Relaxed structures from a DFT study of Co(iPr-dad) adsorbed on Co/Si-terminated CoSi(100) precovered with 15.4 Si per nm²

They can include metastable forms and reference structures, such as a clean host or a free molecule. Learned potentials proposed many of the starting structures, and made any amorphous part.

A slab (C8Co65H16N2Si88), relaxed in rev-vdW-DF2 with the first 64 atoms held:
179
Lattice="12.4992 0 0 0 12.4992 0 0 0 27.5" pbc="T T F"
Co 0 2.219 6
Co 6.25 2.219 6
Co 3.125 5.344 6
Co 9.374 5.344 6
Co 0 8.469 6
Co 6.25 8.469 6
Co 3.125 11.594 6
Co 9.374 11.594 6
Si 0.983 0 6.055
Si 7.232 0 6.055
Si 4.107 3.125 6.055
Si 10.357 3.125 6.055
Si 0.983 6.25 6.055
Si 7.232 6.25 6.055
Si 4.107 9.374 6.055
Si 10.357 9.374 6.055
Si 4.687 0.58 6.874
Si 10.937 0.58 6.874
Co 2.468 1.562 6.929
Co 8.718 1.562 6.929
Si 1.562 3.704 6.874
Si 7.812 3.704 6.874
Co 5.593 4.687 6.929
Co 11.842 4.687 6.929
Si 4.687 6.829 6.874
Si 10.937 6.829 6.874
Co 2.468 7.812 6.929
Co 8.718 7.812 6.929
Si 1.562 9.954 6.874
Si 7.812 9.954 6.874
Co 5.593 10.937 6.929
Co 11.842 10.937 6.929
Co 4.687 2.468 8.21
Co 10.937 2.468 8.21
Co 1.562 5.593 8.21
Co 7.812 5.593 8.21
Co 4.687 8.718 8.21
Co 10.937 8.718 8.21
Co 1.562 11.842 8.21
Co 7.812 11.842 8.21
Si 0.58 1.562 8.264
Si 6.829 1.562 8.264
Si 3.704 4.687 8.264
Si 9.954 4.687 8.264
Si 0.58 7.812 8.264
Si 6.829 7.812 8.264
Si 3.704 10.937 8.264
Si 9.954 10.937 8.264
Co 5.344 0 9.138
Co 11.594 0 9.138
Si 3.125 0.983 9.084
Si 9.374 0.983 9.084
Co 2.219 3.125 9.138
Co 8.469 3.125 9.138
Si 0 4.107 9.084
Si 6.25 4.107 9.084
Co 5.344 6.25 9.138
Co 11.594 6.25 9.138
Si 3.125 7.232 9.084
Si 9.374 7.232 9.084
Co 2.219 9.374 9.138
Co 8.469 9.374 9.138
Si 0 10.357 9.084
Si 6.25 10.357 9.084
Co 0.008 2.206 10.43
Co 6.261 2.246 10.424
Co 3.132 5.349 10.449
Co 6.237 8.447 10.428
Co 0.021 8.453 10.421
Si 10.376 9.352 10.431
Co 3.126 11.574 10.436
Co 9.364 11.594 10.403
Si 7.227 0.03 10.467
Si 10.362 3.127 10.49
Si 4.117 3.154 10.491
Co 9.364 5.323 10.45
Si 0.987 6.248 10.494
Si 7.228 6.237 10.505
Si 4.109 9.37 10.487
Si 0.985 12.487 10.469
Si 4.707 0.572 11.286
Si 10.937 0.572 11.284
Co 2.482 1.545 11.299
Co 8.721 1.588 11.318
Si 1.58 3.706 11.295
Si 7.818 3.726 11.33
Si 4.684 6.838 11.333
Si 10.943 6.775 11.292
Co 8.722 7.813 11.314
Si 1.56 9.947 11.301
Si 7.792 9.975 11.25
Co 5.603 10.94 11.32
Co 11.866 10.928 11.348
Co 5.602 4.721 11.415
Co 11.848 4.67 11.386
Co 2.476 7.832 11.358
Si 9.95 10.877 12.527
Co 4.706 2.443 12.59
Co 10.964 8.62 12.569
Co 7.803 11.913 12.625
Si 0.625 1.463 12.721
Co 11.014 2.408 12.668
Co 1.583 5.606 12.698
Si 6.828 7.795 12.707
Co 4.721 8.725 12.704
Si 3.745 10.883 12.731
Co 1.556 11.786 12.676
Si 6.819 1.594 12.771
Si 3.729 4.669 12.824
Si 9.962 4.653 12.81
Co 7.792 5.606 12.771
Si 0.595 7.81 12.765
Si 3.163 0.877 13.389
Si 9.365 0.978 13.424
Co 8.457 9.426 13.425
Si 6.298 10.323 13.447
Co 2.25 2.997 13.484
Si 0.071 3.954 13.469
Si 3.122 7.246 13.475
Si 9.337 7.241 13.451
Co 8.497 3.056 13.569
Si 6.27 4.019 13.571
Si 12.417 10.268 13.555
Co 5.345 12.425 13.595
Co 11.556 6.136 13.682
Co 5.262 6.247 13.719
Co 2.14 9.421 13.723
Co 11.406 12.457 13.72
Si 9.47 11.25 14.837
Si 11.008 8.355 14.887
Si 2.121 11.489 14.93
Si 11.629 1.994 14.992
Si 7.441 12.483 15.027
Si 1.386 5.426 15.066
Si 7.88 6.084 15.14
Si 5.423 8.743 15.12
Si 3.484 2.477 15.378
Si 7.849 8.44 15.414
Si 10.213 5.414 15.51
Si 4.041 0.16 15.571
Si 7.582 2.251 15.613
Si 9.707 3.129 15.645
Si 3.66 6.11 15.552
Si 1.198 3.141 15.675
Si 3.091 8.452 15.703
Co 11.501 10.429 15.693
Si 0.12 12.403 15.712
Si 5.587 3.521 15.78
Si 0.816 9.064 15.752
Si 5.752 11.121 15.857
Si 12.191 6.682 16.131
Si 5.856 5.772 16.427
Si 9.61 9.513 16.571
N 11.905 11.709 17.258
H 1.327 10.999 17.67
C 10.734 12.271 17.879
H 10.732 0.852 18.052
H 6.707 9.3 18.198
N 9.41 10.196 18.19
C 0.475 11.356 18.277
C 9.684 11.556 18.349
H 1.22 0.906 18.362
H 8.581 7.554 18.399
H 12.259 9.332 18.624
H 8.92 12.123 18.897
C 0.922 0.097 19.049
H 6.877 10.893 18.977
C 7.093 9.82 19.089
C 0.051 10.222 19.2
C 8.902 8.067 19.321
C 8.591 9.561 19.256
H 9.98 7.892 19.457
H 0.124 0.472 19.707
H 1.789 12.347 19.678
H 11.708 10.523 19.84
H 0.897 9.952 19.851
H 6.54 9.449 19.966
H 8.362 7.603 20.159
H 8.926 10.021 20.203

A slab (C8Co65H16N2Si88), relaxed in rev-vdW-DF2 with the first 64 atoms held:
179
Lattice="12.4992 0 0 0 12.4992 0 0 0 27.5" pbc="T T F"
Co 0 2.219 6
Co 6.25 2.219 6
Co 3.125 5.344 6
Co 9.374 5.344 6
Co 0 8.469 6
Co 6.25 8.469 6
Co 3.125 11.594 6
Co 9.374 11.594 6
Si 0.983 0 6.055
Si 7.232 0 6.055
Si 4.107 3.125 6.055
Si 10.357 3.125 6.055
Si 0.983 6.25 6.055
Si 7.232 6.25 6.055
Si 4.107 9.374 6.055
Si 10.357 9.374 6.055
Si 4.687 0.58 6.874
Si 10.937 0.58 6.874
Co 2.468 1.562 6.929
Co 8.718 1.562 6.929
Si 1.562 3.704 6.874
Si 7.812 3.704 6.874
Co 5.593 4.687 6.929
Co 11.842 4.687 6.929
Si 4.687 6.829 6.874
Si 10.937 6.829 6.874
Co 2.468 7.812 6.929
Co 8.718 7.812 6.929
Si 1.562 9.954 6.874
Si 7.812 9.954 6.874
Co 5.593 10.937 6.929
Co 11.842 10.937 6.929
Co 4.687 2.468 8.21
Co 10.937 2.468 8.21
Co 1.562 5.593 8.21
Co 7.812 5.593 8.21
Co 4.687 8.718 8.21
Co 10.937 8.718 8.21
Co 1.562 11.842 8.21
Co 7.812 11.842 8.21
Si 0.58 1.562 8.264
Si 6.829 1.562 8.264
Si 3.704 4.687 8.264
Si 9.954 4.687 8.264
Si 0.58 7.812 8.264
Si 6.829 7.812 8.264
Si 3.704 10.937 8.264
Si 9.954 10.937 8.264
Co 5.344 0 9.138
Co 11.594 0 9.138
Si 3.125 0.983 9.084
Si 9.374 0.983 9.084
Co 2.219 3.125 9.138
Co 8.469 3.125 9.138
Si 0 4.107 9.084
Si 6.25 4.107 9.084
Co 5.344 6.25 9.138
Co 11.594 6.25 9.138
Si 3.125 7.232 9.084
Si 9.374 7.232 9.084
Co 2.219 9.374 9.138
Co 8.469 9.374 9.138
Si 0 10.357 9.084
Si 6.25 10.357 9.084
Co 0.012 2.209 10.427
Co 6.263 2.245 10.419
Co 9.368 5.327 10.45
Co 6.234 8.445 10.426
Co 0.016 8.452 10.43
Si 10.373 9.355 10.448
Co 3.129 11.574 10.432
Co 9.372 11.591 10.41
Si 7.233 0.03 10.459
Si 10.364 3.133 10.488
Si 4.116 3.154 10.486
Co 3.125 5.349 10.45
Si 0.982 6.246 10.5
Si 7.229 6.237 10.501
Si 4.11 9.369 10.484
Si 0.986 12.488 10.467
Si 7.795 9.969 11.249
Si 4.713 0.574 11.278
Si 10.941 0.568 11.274
Co 2.483 1.544 11.293
Co 8.729 1.582 11.317
Si 1.575 3.706 11.3
Si 7.822 3.721 11.322
Si 4.679 6.838 11.332
Si 10.939 6.787 11.303
Co 8.729 7.81 11.319
Si 1.558 9.949 11.298
Co 5.605 10.94 11.311
Co 5.595 4.721 11.406
Co 11.845 4.681 11.394
Co 2.478 7.831 11.355
Co 11.857 10.933 11.362
Co 4.713 2.446 12.58
Co 11.006 2.38 12.642
Co 10.973 8.63 12.611
Si 9.949 10.897 12.572
Co 7.805 11.904 12.604
Si 0.627 1.452 12.73
Co 1.567 5.603 12.723
Co 7.79 5.596 12.749
Si 6.819 7.788 12.694
Co 4.713 8.728 12.707
Si 3.755 10.894 12.721
Co 1.567 11.792 12.66
Si 6.827 1.593 12.758
Si 3.722 4.667 12.818
Si 9.959 4.658 12.818
Si 0.605 7.81 12.758
Si 3.184 0.886 13.374
Si 9.37 0.947 13.438
Co 8.432 9.42 13.424
Si 6.291 10.328 13.44
Co 2.252 2.992 13.477
Co 8.501 3.044 13.544
Si 0.048 3.947 13.472
Si 3.11 7.247 13.477
Si 9.335 7.255 13.474
Si 6.274 4.016 13.555
Si 12.419 10.29 13.555
Co 5.372 12.431 13.574
Co 5.245 6.24 13.712
Co 11.537 6.158 13.711
Co 2.149 9.443 13.716
Co 11.437 12.457 13.809
Si 11.61 2.002 14.941
Si 11.215 8.305 14.913
Si 9.411 11.104 14.913
Si 2.194 11.536 14.906
Si 7.473 12.446 15.017
Si 1.376 5.384 15.104
Si 7.846 6.053 15.1
Si 5.34 8.806 15.12
Si 3.506 2.491 15.367
Si 7.725 8.406 15.364
Si 10.191 5.409 15.531
Si 3.664 6.063 15.54
Si 4.097 0.193 15.551
Si 7.584 2.228 15.578
Si 1.202 3.077 15.649
Si 9.697 3.128 15.627
Si 3.044 8.396 15.721
Si 0.898 9.34 15.746
Si 5.606 3.534 15.767
Co 11.438 10.506 15.773
Si 0.23 12.367 15.805
Si 5.765 11.13 15.904
Si 12.168 6.585 16.235
Si 5.864 5.776 16.465
Si 9.651 9.097 16.466
N 12.332 0.013 17.484
C 11.198 11.639 17.526
H 10.196 12.089 17.605
C 11.331 10.265 17.875
N 10.192 9.438 18.083
H 1.001 1.547 18.192
H 11.151 2.383 18.184
H 12.276 9.915 18.319
H 9.171 6.94 18.411
C 0.199 0.901 18.594
C 11.533 1.791 19.03
H 7.983 8.142 18.991
C 8.949 7.662 19.215
C 10.054 8.703 19.345
H 10.702 1.19 19.43
H 1.621 11.983 19.435
H 11.016 8.179 19.533
C 0.768 0.095 19.764
H 11.856 2.486 19.819
H 8.842 7.101 20.153
H 0.002 11.923 20.184
H 8.828 10.184 20.351
C 9.792 9.673 20.498
H 1.106 0.765 20.569
H 10.581 10.437 20.56
H 9.763 9.134 21.457

A slab (C8Co65H16N2Si88), relaxed in rev-vdW-DF2 with the first 64 atoms held:
179
Lattice="12.4992 0 0 0 12.4992 0 0 0 27.5" pbc="T T F"
Co 0 2.219 6
Co 6.25 2.219 6
Co 3.125 5.344 6
Co 9.374 5.344 6
Co 0 8.469 6
Co 6.25 8.469 6
Co 3.125 11.594 6
Co 9.374 11.594 6
Si 0.983 0 6.055
Si 7.232 0 6.055
Si 4.107 3.125 6.055
Si 10.357 3.125 6.055
Si 0.983 6.25 6.055
Si 7.232 6.25 6.055
Si 4.107 9.374 6.055
Si 10.357 9.374 6.055
Si 4.687 0.58 6.874
Si 10.937 0.58 6.874
Co 2.468 1.562 6.929
Co 8.718 1.562 6.929
Si 1.562 3.704 6.874
Si 7.812 3.704 6.874
Co 5.593 4.687 6.929
Co 11.842 4.687 6.929
Si 4.687 6.829 6.874
Si 10.937 6.829 6.874
Co 2.468 7.812 6.929
Co 8.718 7.812 6.929
Si 1.562 9.954 6.874
Si 7.812 9.954 6.874
Co 5.593 10.937 6.929
Co 11.842 10.937 6.929
Co 4.687 2.468 8.21
Co 10.937 2.468 8.21
Co 1.562 5.593 8.21
Co 7.812 5.593 8.21
Co 4.687 8.718 8.21
Co 10.937 8.718 8.21
Co 1.562 11.842 8.21
Co 7.812 11.842 8.21
Si 0.58 1.562 8.264
Si 6.829 1.562 8.264
Si 3.704 4.687 8.264
Si 9.954 4.687 8.264
Si 0.58 7.812 8.264
Si 6.829 7.812 8.264
Si 3.704 10.937 8.264
Si 9.954 10.937 8.264
Co 5.344 0 9.138
Co 11.594 0 9.138
Si 3.125 0.983 9.084
Si 9.374 0.983 9.084
Co 2.219 3.125 9.138
Co 8.469 3.125 9.138
Si 0 4.107 9.084
Si 6.25 4.107 9.084
Co 5.344 6.25 9.138
Co 11.594 6.25 9.138
Si 3.125 7.232 9.084
Si 9.374 7.232 9.084
Co 2.219 9.374 9.138
Co 8.469 9.374 9.138
Si 0 10.357 9.084
Si 6.25 10.357 9.084
Co 0.005 2.222 10.427
Co 6.269 2.226 10.415
Co 3.128 5.354 10.444
Co 12.49 8.448 10.439
Co 6.244 8.451 10.421
Co 3.124 11.582 10.42
Co 9.382 11.591 10.426
Si 7.239 0.017 10.473
Si 10.359 3.131 10.5
Si 4.121 3.157 10.479
Co 9.371 5.326 10.452
Si 0.979 6.244 10.495
Si 7.231 6.228 10.493
Si 4.111 9.381 10.473
Si 10.357 9.359 10.492
Si 0.983 12.497 10.454
Si 7.809 9.973 11.243
Si 4.711 0.574 11.279
Si 10.949 0.573 11.285
Co 8.733 1.549 11.333
Co 2.483 1.559 11.276
Si 1.578 3.721 11.293
Si 7.816 3.686 11.323
Si 4.69 6.835 11.324
Si 10.927 6.806 11.321
Co 2.479 7.825 11.335
Co 8.741 7.787 11.314
Si 1.559 9.95 11.28
Co 5.604 10.948 11.318
Co 5.596 4.714 11.389
Co 11.839 4.693 11.411
Co 11.833 10.933 11.358
Co 4.712 2.451 12.569
Co 1.577 11.828 12.636
Si 0.64 1.512 12.698
Co 11.014 2.408 12.67
Co 7.784 5.549 12.716
Co 1.583 5.608 12.715
Si 0.588 7.762 12.734
Si 6.828 7.79 12.681
Co 10.952 8.636 12.718
Co 4.705 8.74 12.668
Si 3.723 10.905 12.725
Co 7.835 11.881 12.655
Si 6.806 1.568 12.8
Si 9.949 4.633 12.82
Si 3.746 4.686 12.828
Si 9.963 10.914 12.761
Si 3.172 0.902 13.347
Si 3.119 7.215 13.443
Co 8.431 9.355 13.386
Si 0.009 10.25 13.438
Si 6.306 10.31 13.414
Si 9.435 0.893 13.454
Co 2.265 3.016 13.466
Co 8.506 2.976 13.528
Si 0.076 3.994 13.496
Si 9.301 7.173 13.508
Si 6.253 4.06 13.571
Co 2.168 9.355 13.561
Co 5.271 12.405 13.622
Co 5.267 6.323 13.694
Co 11.595 12.413 13.655
Co 11.501 6.161 13.758
Si 11.699 2.096 14.996
Si 1.678 11.642 14.967
Si 7.564 12.359 14.956
Si 1.411 5.547 15.119
Si 7.774 5.952 15.065
Si 11.559 8.354 15.07
Si 5.277 8.813 15.067
Si 7.832 8.356 15.328
Si 3.389 2.361 15.389
Si 9.679 9.683 15.375
Si 7.561 2.119 15.515
Si 10.104 5.334 15.513
Si 10.178 11.966 15.499
Si 3.828 0.034 15.578
Si 9.665 3.052 15.597
Si 5.542 3.294 15.648
Si 3.86 6.165 15.597
Si 3.028 8.427 15.622
Si 1.226 3.265 15.661
Si 5.705 11.161 15.742
Si 1.028 9.527 15.784
Si 12.351 0.163 16.156
Si 12.034 6.45 16.333
Co 6.245 7.164 16.338
Si 5.638 5.169 16.982
H 7.109 9.639 17.379
H 5.319 2.126 17.972
N 6.208 7.897 18.087
H 3.078 3.404 18.169
H 8.854 8.239 18.446
C 6.902 9.196 18.364
N 5.3 4.977 18.712
H 5.032 10.271 18.72
C 5.625 2.487 18.966
H 6.709 2.67 18.953
C 8.247 8.937 19.043
H 6.515 11.209 19.014
H 8.807 9.881 19.141
C 6.052 10.216 19.13
C 3.339 3.554 19.229
C 5.687 7.374 19.219
C 4.848 3.727 19.396
C 5.261 6.091 19.503
H 2.795 4.439 19.591
H 5.417 1.673 19.677
H 2.989 2.673 19.789
H 8.108 8.51 20.048
H 5.634 8.036 20.087
H 5.991 10.008 20.209
H 5.071 3.894 20.464
H 4.893 5.931 20.52

A slab (C8Co65H16N2Si88), relaxed in rev-vdW-DF2 with the first 64 atoms held:
179
Lattice="12.4992 0 0 0 12.4992 0 0 0 27.5" pbc="T T F"
Co 0 2.219 6
Co 6.25 2.219 6
Co 3.125 5.344 6
Co 9.374 5.344 6
Co 0 8.469 6
Co 6.25 8.469 6
Co 3.125 11.594 6
Co 9.374 11.594 6
Si 0.983 0 6.055
Si 7.232 0 6.055
Si 4.107 3.125 6.055
Si 10.357 3.125 6.055
Si 0.983 6.25 6.055
Si 7.232 6.25 6.055
Si 4.107 9.374 6.055
Si 10.357 9.374 6.055
Si 4.687 0.58 6.874
Si 10.937 0.58 6.874
Co 2.468 1.562 6.929
Co 8.718 1.562 6.929
Si 1.562 3.704 6.874
Si 7.812 3.704 6.874
Co 5.593 4.687 6.929
Co 11.842 4.687 6.929
Si 4.687 6.829 6.874
Si 10.937 6.829 6.874
Co 2.468 7.812 6.929
Co 8.718 7.812 6.929
Si 1.562 9.954 6.874
Si 7.812 9.954 6.874
Co 5.593 10.937 6.929
Co 11.842 10.937 6.929
Co 4.687 2.468 8.21
Co 10.937 2.468 8.21
Co 1.562 5.593 8.21
Co 7.812 5.593 8.21
Co 4.687 8.718 8.21
Co 10.937 8.718 8.21
Co 1.562 11.842 8.21
Co 7.812 11.842 8.21
Si 0.58 1.562 8.264
Si 6.829 1.562 8.264
Si 3.704 4.687 8.264
Si 9.954 4.687 8.264
Si 0.58 7.812 8.264
Si 6.829 7.812 8.264
Si 3.704 10.937 8.264
Si 9.954 10.937 8.264
Co 5.344 0 9.138
Co 11.594 0 9.138
Si 3.125 0.983 9.084
Si 9.374 0.983 9.084
Co 2.219 3.125 9.138
Co 8.469 3.125 9.138
Si 0 4.107 9.084
Si 6.25 4.107 9.084
Co 5.344 6.25 9.138
Co 11.594 6.25 9.138
Si 3.125 7.232 9.084
Si 9.374 7.232 9.084
Co 2.219 9.374 9.138
Co 8.469 9.374 9.138
Si 0 10.357 9.084
Si 6.25 10.357 9.084
Co 0.002 2.221 10.431
Co 6.261 2.238 10.413
Co 3.12 5.347 10.447
Co 9.371 5.331 10.449
Co 6.244 8.44 10.42
Co 12.498 8.458 10.439
Co 3.139 11.579 10.418
Co 9.384 11.586 10.421
Si 0.981 0.009 10.46
Si 7.242 0.011 10.46
Si 10.361 3.131 10.505
Si 4.113 3.152 10.49
Si 0.977 6.249 10.509
Si 7.228 6.229 10.499
Si 4.118 9.375 10.467
Si 10.362 9.373 10.489
Si 4.713 0.575 11.275
Si 10.953 0.58 11.285
Co 8.736 1.549 11.305
Co 2.461 1.551 11.291
Si 1.571 3.719 11.296
Si 7.818 3.704 11.302
Si 4.676 6.832 11.315
Si 10.939 6.82 11.312
Co 2.467 7.839 11.348
Co 8.742 7.786 11.309
Si 1.557 9.96 11.279
Si 7.812 9.952 11.252
Co 5.625 10.935 11.308
Co 5.588 4.721 11.416
Co 11.835 4.705 11.396
Co 11.832 10.946 11.375
Co 4.719 2.452 12.586
Co 1.601 11.822 12.605
Co 7.83 11.858 12.62
Si 6.829 1.566 12.747
Co 10.971 2.421 12.675
Co 1.557 5.612 12.736
Co 7.789 5.558 12.74
Si 6.823 7.751 12.708
Co 4.709 8.708 12.662
Co 10.981 8.672 12.697
Si 3.777 10.898 12.7
Si 0.601 1.493 12.818
Si 9.964 4.649 12.821
Si 3.714 4.67 12.818
Si 0.598 7.798 12.77
Si 9.948 10.902 12.774
Si 3.195 0.899 13.356
Si 9.413 0.86 13.423
Si 0.063 3.943 13.448
Co 8.428 9.304 13.397
Si 6.312 10.301 13.443
Co 2.267 2.993 13.455
Co 8.503 2.99 13.462
Si 9.34 7.182 13.459
Si 3.097 7.259 13.46
Si 12.496 10.318 13.488
Co 5.367 12.417 13.545
Si 6.29 3.999 13.562
Co 2.196 9.457 13.646
Co 5.215 6.263 13.732
Co 11.544 12.449 13.715
Co 11.519 6.195 13.773
Si 2.239 11.511 14.837
Si 7.577 12.472 14.947
Si 5.361 8.611 14.991
Si 7.908 5.981 15.117
Si 11.399 8.232 15.085
Si 1.149 5.414 15.164
Si 9.859 3 15.332
Si 3.503 2.498 15.351
Si 7.701 8.331 15.447
Si 9.559 9.683 15.363
Si 4.147 0.176 15.532
Si 11.762 1.584 15.494
Si 7.621 2.271 15.527
Si 10.176 5.277 15.544
Si 3.505 6.054 15.533
Si 1.193 3.065 15.585
Si 10.035 11.986 15.642
Si 3.06 8.44 15.673
Si 0.891 9.335 15.668
Si 5.607 3.516 15.785
Si 5.866 11.101 15.814
Si 0.12 11.633 15.81
Si 5.794 5.802 16.298
Si 11.943 6.433 16.497
Co 11.399 0.238 17.25
H 1.881 0.808 17.358
H 8.387 0.793 17.559
C 1.668 0.716 18.438
H 1.574 11.034 18.366
H 8.854 10.996 18.415
C 8.681 0.663 18.615
N 0.203 0.815 18.55
N 10.144 0.813 18.626
H 3.201 11.696 18.683
H 3.495 1.778 18.843
H 2.053 2.819 18.878
H 7.236 11.564 18.901
C 2.128 11.826 18.892
C 8.316 11.732 19.029
H 6.848 1.623 19.199
C 2.439 1.826 19.151
H 8.244 2.727 19.165
C 7.921 1.708 19.428
C 10.746 1.275 19.704
C 12.164 1.282 19.662
H 1.962 11.701 19.974
H 8.578 11.56 20.086
H 2.413 1.72 20.247
H 0.263 1.644 20.501
H 8.035 1.566 20.514
H 10.2 1.621 20.585

A slab (Co64Si88), relaxed in rev-vdW-DF2 with the first 64 atoms held:
152
Lattice="12.4992 0 0 0 12.4992 0 0 0 27.5" pbc="T T F"
Co 0 2.219 6
Co 6.25 2.219 6
Co 3.125 5.344 6
Co 9.374 5.344 6
Co 0 8.469 6
Co 6.25 8.469 6
Co 3.125 11.594 6
Co 9.374 11.594 6
Si 0.983 0 6.055
Si 7.232 0 6.055
Si 4.107 3.125 6.055
Si 10.357 3.125 6.055
Si 0.983 6.25 6.055
Si 7.232 6.25 6.055
Si 4.107 9.374 6.055
Si 10.357 9.374 6.055
Si 4.687 0.58 6.874
Si 10.937 0.58 6.874
Co 2.468 1.562 6.929
Co 8.718 1.562 6.929
Si 1.562 3.704 6.874
Si 7.812 3.704 6.874
Co 5.593 4.687 6.929
Co 11.842 4.687 6.929
Si 4.687 6.829 6.874
Si 10.937 6.829 6.874
Co 2.468 7.812 6.929
Co 8.718 7.812 6.929
Si 1.562 9.954 6.874
Si 7.812 9.954 6.874
Co 5.593 10.937 6.929
Co 11.842 10.937 6.929
Co 4.687 2.468 8.21
Co 10.937 2.468 8.21
Co 1.562 5.593 8.21
Co 7.812 5.593 8.21
Co 4.687 8.718 8.21
Co 10.937 8.718 8.21
Co 1.562 11.842 8.21
Co 7.812 11.842 8.21
Si 0.58 1.562 8.264
Si 6.829 1.562 8.264
Si 3.704 4.687 8.264
Si 9.954 4.687 8.264
Si 0.58 7.812 8.264
Si 6.829 7.812 8.264
Si 3.704 10.937 8.264
Si 9.954 10.937 8.264
Co 5.344 0 9.138
Co 11.594 0 9.138
Si 3.125 0.983 9.084
Si 9.374 0.983 9.084
Co 2.219 3.125 9.138
Co 8.469 3.125 9.138
Si 0 4.107 9.084
Si 6.25 4.107 9.084
Co 5.344 6.25 9.138
Co 11.594 6.25 9.138
Si 3.125 7.232 9.084
Si 9.374 7.232 9.084
Co 2.219 9.374 9.138
Co 8.469 9.374 9.138
Si 0 10.357 9.084
Si 6.25 10.357 9.084
Si 0.99 0 10.447
Co 0.009 2.216 10.425
Co 6.259 2.237 10.417
Co 3.123 5.348 10.448
Co 0.012 8.449 10.425
Co 6.246 8.452 10.44
Si 10.376 9.351 10.445
Co 3.14 11.576 10.421
Co 9.368 11.576 10.419
Si 7.232 0.014 10.473
Si 10.364 3.137 10.489
Si 4.115 3.155 10.482
Co 9.368 5.335 10.453
Si 0.982 6.243 10.501
Si 7.226 6.244 10.504
Si 4.117 9.376 10.484
Si 4.708 0.572 11.278
Si 10.94 0.572 11.265
Co 2.476 1.553 11.283
Co 8.721 1.576 11.304
Si 1.571 3.71 11.3
Si 7.813 3.718 11.311
Si 4.683 6.837 11.331
Si 10.94 6.804 11.3
Co 2.486 7.832 11.342
Co 8.725 7.818 11.341
Si 1.56 9.949 11.285
Si 7.802 9.965 11.283
Co 5.616 10.94 11.328
Co 11.857 10.942 11.344
Co 5.59 4.719 11.404
Co 11.834 4.694 11.402
Co 4.703 2.446 12.573
Co 10.985 8.658 12.627
Si 9.958 10.85 12.571
Co 1.574 11.813 12.608
Si 0.628 1.47 12.734
Co 11.009 2.384 12.652
Co 1.553 5.593 12.722
Co 7.778 5.576 12.741
Si 0.609 7.787 12.738
Si 6.826 7.776 12.733
Co 4.722 8.729 12.703
Si 3.745 10.902 12.734
Co 7.823 11.895 12.659
Si 6.813 1.589 12.753
Si 3.709 4.661 12.816
Si 9.953 4.651 12.816
Si 3.168 0.896 13.361
Si 9.379 0.993 13.394
Co 2.25 2.992 13.481
Co 8.482 3.04 13.539
Si 0.04 3.944 13.478
Si 9.357 7.202 13.455
Si 3.101 7.253 13.459
Co 8.463 9.389 13.532
Si 6.294 10.328 13.461
Si 12.462 10.293 13.511
Si 6.254 4.001 13.557
Co 2.147 9.441 13.649
Co 5.334 12.432 13.588
Co 5.22 6.225 13.702
Co 11.511 6.193 13.732
Co 11.442 12.412 13.747
Si 11.276 8.361 14.927
Si 2.002 11.542 14.862
Si 9.464 11.458 14.855
Si 7.34 0.052 14.998
Si 11.678 1.856 15.005
Si 1.289 5.407 15.114
Si 7.82 5.984 15.096
Si 5.25 8.84 15.106
Si 3.442 2.442 15.406
Si 7.562 8.297 15.359
Si 10.162 5.364 15.527
Si 3.595 6.104 15.536
Si 3.969 0.125 15.553
Si 7.57 2.298 15.617
Si 1.165 3.078 15.649
Si 9.745 3.061 15.554
Si 2.961 8.442 15.677
Si 0.809 9.439 15.749
Si 5.536 3.499 15.764
Si 5.718 11.148 15.903
Si 9.47 9.428 16.022
Si 12.403 11.776 15.962
Si 12.064 6.564 16.296
Si 5.795 5.733 16.416
